Q: What does r²SCAN give for the lithium nickel rhodium hydride Li2Ni6RhH9 (P-3m1, No. 164)?
A: The atomic volume is 6.7 Å3/atom.

Task: estimate the r²SCAN result for Sc3Hf4N8 (C2/m).
Answer: ΔH_f -1.96 eV/atom

Q: What does r²SCAN give for the lithium titanium oxide Li2TiO2 (P31m, No. 157)?
A: The volumetric mass density is 3.59 g/cc, the signed distance to the hull of all other phases (positive above) is 186 meV atom⁻¹ and the cohesive energy is 4.86 eV/atom.

Q: What does r²SCAN give for the magnesium titanium nitride Mg3Ti4N7 (R3, No. 146)?
A: The volumetric mass density is 4.46 g/cc, the signed distance to the hull of all other phases (positive above) is 13 meV atom⁻¹, the cohesive energy is 5.71 eV/atom and the electronic density of states at the Fermi level N(E_F) is 0.16 per eV per atom.

Q: What does Boltzmann equation in PET-OMat, on a structure that the potential relaxed and DFT didn't give for NiSnGe2O7 (P1, No. 1) (temperature: 300)?
A: The mean LTC at 300 K (phonon Boltzmann equation, machine-learned force field) is 4.21 W/m-K, the lattice contribution to the thermal conductivity at 300 K, maximum over all directions (Boltzmann transport, machine-learnt potential) is 4.95 W/m-K, the Boltzmann-transport lattice thermal conductivity κ_l along the poorest-conducting direction at 300 K from a machine-learned force field is 3.02 W/m-K, the ratio of largest to smallest principal lattice thermal conductivity at 300 K from the phonon Boltzmann equation with a machine-learnt potential is 1.64, the average lattice thermal conductivity without isotope scattering at 300 K from the Boltzmann transport equation with a machine-learned interatomic potential is 4.24 W/m-K and the mode-averaged relative phonon linewidth ⟨Γ/ω⟩ (MLFF + BTE, 300 K) is 2.40 %.

Task: estimate the r²SCAN+rVV10 result for the potassium bismuth oxide K11Bi5O12 (Cm, No. 8).
Answer: ΔH_f -1.48 eV/atom

Q: What does r²SCAN give for the potassium lithium oxide KLiO (Cmce, No. 64)?
A: The ΔH_f is -1.57 eV/atom.

Q: What does r²SCAN give for the Rh-Ir compound Rh2Ir (P63/mmc, No. 194)?
A: The total magnetic moment per atom is 0.00 Bohr magnetons per atom.

Q: What does r²SCAN give for the copper beryllium aluminum oxide CuBe3AlO5 (P3m1, No. 156)?
A: The r2SCAN Boltzmann-transport lattice thermal conductivity κ_l along the best-conducting direction at 300 K is 115.66 W/m-K.

Q: What does Boltzmann equation in r²SCAN give for PdAsP (Cc, No. 9) (temperature: 300)?
A: The avg. lattice thermal conductivity (LTC) at 300 K with the r2SCAN meta-GGA is 29.8 W/m-K, the r2SCAN BTE phonon thermal conductivity κ_ph in the direction of poorest heat conduction at 300 K is 16.85 W/m-K, the ratio of κ_L in the most conductive direction to that in the least conductive at 300 K (Boltzmann transport, r²SCAN) is 2.27, the mean ratio of phonon line width to phonon frequency at 300 K (DFT-BTE, r2SCAN) is 0.40 % and the relative coherence contribution to the lattice thermal conductivity at 300 K (BTE, r2SCAN) is 0.00 %.

Q: What does r²SCAN+U, an upper bound give for WMo7O24 (P1)?
A: The E_nonpolar − E_polar is 90.8 meV atom⁻¹ and the polarisation reversal barrier is 90.8 meV atom⁻¹.

Q: What does r²SCAN give for the thulium scandium oxide TmScO3 (R-3, No. 148) (remark: 4f moments left out)?
A: The total magnetic moment per atom is 0.00 Bohr magnetons per atom.